At the HSE06 hybrid DFT level, NaDyPd6O8 [Pm-3] (remark: 4f levels left out) shows a computed least direct gap of 0.47 eV.

At the HSE06 hybrid DFT level, Ga<sub>4</sub>Be<sub>3</sub>Si<sub>3</sub>B<sub>2</sub>N<sub>12</sub> [Pc] shows a computed least direct gap of 5.97 eV, a computed band gap with spin-orbit coupling of 5.96 eV, a density of 4.60 g/cm³ and an energy above competing phases of 107 meV/atom.

According to HSE06 hybrid DFT, HoLiTe<sub>2</sub> [Fd-3m] (remark: 4f levels left out) has a computed least direct gap of 1.52 eV and a computed band gap with spin-orbit coupling of 1.21 eV.

According to HSE06 hybrid DFT, Ba<sub>2</sub>CeO<sub>8</sub> [I-42m] has a computed least direct gap of 3.91 eV and a computed band gap with spin-orbit coupling of 3.76 eV.

At the HSE06 hybrid DFT level, wurtzite-derived ZnSiN<sub>2</sub> shows a computed least direct gap of 5.16 eV and a density of 4.90 g/cm³.

At the HSE06 hybrid DFT level, Al<sub>2</sub>CmN<sub>3</sub> [Cmc2<sub>1</sub>] shows a computed least direct gap of 2.36 eV and a computed band gap with spin-orbit coupling of 2.25 eV.

According to HSE06 hybrid DFT, BaSe<sub>2</sub> [I4/mcm] has a computed least direct gap of 2.35 eV.

At the HSE06 hybrid DFT level, Ac<sub>2</sub>O<sub>3</sub> [P4<sub>2</sub>/nmc] shows a computed least direct gap of 3.91 eV, a density of 8.20 g/cm³ and an energy above competing phases of 36 meV/atom. Experiment gives Ac2O3 (P-3m1) a density of 9.19 g/cm³ (printed as specific gravity).

According to HSE06 hybrid DFT, Mg<sub>3</sub>Lu<sub>6</sub>O<sub>2</sub>N<sub>2</sub>Se<sub>6</sub>F<sub>2</sub> [P-1] has a computed least direct gap of 3.28 eV.

According to HSE06 hybrid DFT, BaZn3(NH2)3ClF4 [P1] has a computed least direct gap of 5.24 eV, a computed band gap with spin-orbit coupling of 5.24 eV, a density of 3.50 g/cm³ and an energy above competing phases of 41 meV/atom.

According to HSE06 hybrid DFT, Al<sub>9</sub>Gd<sub>6</sub>SiO<sub>23</sub>N [C2] has a computed least direct gap of 4.25 eV and a computed band gap with spin-orbit coupling of 4.17 eV.

At the HSE06 hybrid DFT level, Sn<sub>2</sub>RaO<sub>5</sub> [C2/c] shows a computed least direct gap of 2.93 eV, a computed band gap with spin-orbit coupling of 2.93 eV, a density of 6.60 g/cm³ and an energy above competing phases of 20 meV/atom.

According to HSE06 hybrid DFT, Mg<sub>2</sub>Be<sub>3</sub>(PO<sub>4</sub>)<sub>3</sub>(OH)·6H<sub>2</sub>O [P6<sub>3</sub>] has a computed least direct gap of 7.43 eV.

At the HSE06 hybrid DFT level, MgBiTeI<sub>3</sub> [P3m1] shows a computed least direct gap of 2.34 eV and a computed band gap with spin-orbit coupling of 0.88 eV.

According to HSE06 hybrid DFT, AlGaAc<sub>2</sub>O<sub>6</sub> [P2<sub>1</sub>/m] has a computed least direct gap of 5.30 eV.

According to rev-vdW-DF2, GeS<sub>2</sub> [P4<sub>2</sub>/nmc] has a computed least direct gap of 1.12 eV.